PBEsol run on In3AlP4 (P-4m2) finished: formation energy = -0.29 eV/atom
PBEsol run on NbRuPtCu (P4mm) finished: lowest optical phonon at the zone centre (negative if imaginary) = 128.6 cm⁻¹
PBEsol run on Zn3Ga2 (R-3m) (remark: without LO-TO splitting) finished: highest zone-center phonon frequency = 188 cm-1
r²SCAN+rVV10 run on rock-salt MgO, +1% (110) biaxial strain finished: calculated band gap = 5.54 eV; vs expt.: unstrained MgO (Fm-3m): band gap = 7.8 eV (direct)
PBE run on ZnSe (F-43m), using the ZnS cell parameters finished: calculated band gap = 2.03 eV; vs expt.: unstrained ZnSe (wurtzite, P63mc): band gap = 2.83 eV
PBE+D3 run on B1 NaF finished: mean electron effective mass = 0.56 m_e
LDA (VWN) run on LaYO3 (P3m1) finished: calculated smallest direct gap = 4.293 eV
PBEsol run on CsCl-type CaPd (Pm-3m) finished: density = 5.850 g/cm³, mean distance to the nearest neighbour = 3.000 Å, lattice constant a = 3.464 Å, mean distance from the Pd site to its 8 nearest neighbours = 3.000 Å; vs expt.: a = 3.518 Å (cP2)